Simulation summary

When CrRh2(001) surface in I41/amd (11.3 Å thick) is calculated with r2SCAN (remark: doubtful), the density of electronic states g(E) within roughly 0.2 eV on either side of the Fermi level is 1.025 states/eV per atom, the electron spin polarization in an energy window around E_F is 33.11 % and the largest on-site spin moment is 3.394 Bohr magnetons.
When Au5Ag2Cu in I4/mmm is calculated with r2SCAN, the lattice constant a is 4.045 angstrom, the cell parameter along the c axis is 16.37 angstrom, the D_calc is 15.68 g/cm³, the mean nearest-neighbour (NN) spacing is 2.839 angstrom and the minimum nearest-neighbour distance is 2.832 angstrom.
We ran PET-MAD-S 1.6 (machine-learned potential) on TiSbTe in Immm (remark: without LO-TO splitting) and found that its highest Γ-point phonon frequency is 269 cm⁻¹.
We ran PBEsol on a neutral vacancy on the arsenic sublattice in ordered Hf0.5Zr0.5Sb0.5As0.5 in P-6m2 (32-atom supercell, elemental reference states) and found that its formation energy E_f is 4.36 eV.
When neutral indium on the niobium site in NbFe2In in Fm-3m (32-atom supercell, elemental reference states) is calculated with PBEsol, the formation energy E_f is 1.69 eV.
We ran TM on Ni5InTe in P4/mmm and found that its density of electronic states g(E) within roughly 0.4 eV on either side of the Fermi level is 0.621 states/eV per atom.
When BeCd3Te4 in P-43m is calculated with HSE06, the compression modulus is 44 GPa.
We ran HSE06 on a niobium dopant on an yttrium site in orthorhombic perovskite yttrium orthoscandate (25% Nb doping) (remark: doubtful: two programs disagree under PBEsol) and found that its largest on-site spin moment is 1.181 Bohr magnetons.